Crystal, Symmetry, Method, Remark, Enthalpy of mixing ΔH_mix from the P4/mmm end members TiCoAl5 and NiCoAl5 [meV atom⁻¹]
TiNiCo2Al10, I4/mmm, LDA, doubtful: it includes the strain energy of another functional's geometry, 28.32